Calculated properties

* pyrite-type osmium disulfide: r²SCAN C11 490 GPa, C12 67.7 GPa, C44 121 GPa
* In2SiS3 in P-1: r2SCAN+rVV10 C11 37.8 GPa, C12 6.6 GPa, C13 10.1 GPa, C22 39.1 GPa, C23 8.8 GPa, C33 43.2 GPa
* cesium sodium zinc sulfide CsNaZnS2 in C2/c: r2SCAN+rVV10 (remark: elastically unstable) C11 41.9 GPa, C12 31.5 GPa, C13 22.5 GPa, C22 52.2 GPa, C23 20.1 GPa, C33 64.0 GPa
* hafnium titanium carbide Hf4TiC5 in I4/m: r²SCAN C16 6.8 GPa
* silver nickel selenide AgNiSe3 in C2/m: r²SCAN C44 17.8 GPa, C55 20.7 GPa, C66 25.7 GPa, C15 0.3 GPa, C25 -3.9 GPa, C35 -0.2 GPa
* Zr5TiPd4 in P4/mmm: r²SCAN C11 163 GPa, C12 103 GPa, C13 119 GPa, C33 168 GPa, C44 44.8 GPa, C66 37.8 GPa
* titanium tungsten carbide Ti5WC6 in C2/m: r²SCAN C11 568 GPa, C12 141 GPa, C13 148 GPa, C22 568 GPa, C23 150 GPa, C33 558 GPa
* La6TeO12 in R-3: r²SCAN C11 202 GPa, C12 101 GPa, C13 85.7 GPa, C33 216 GPa, C44 54.0 GPa, C14 -0.1 GPa
* intermetallic BaRh2Sn in R-3m: r²SCAN C11 150 GPa, C12 64.7 GPa, C13 23.8 GPa, C33 89.3 GPa, C44 14.3 GPa, C14 -2.7 GPa
* barium erbium cobalt oxide BaEr2CoO5 in Immm: r2SCAN+U C44 52.1 GPa, C55 102 GPa, C66 46.0 GPa
* cobalt palladium antimonide Co3PdSb8 in P2/m: r²SCAN C11 155 GPa, C12 111 GPa, C13 57.9 GPa, C22 122 GPa, C23 45.5 GPa, C33 238 GPa
* WO3 in P212121: r²SCAN C44 56.9 GPa, C55 63.5 GPa, C66 48.3 GPa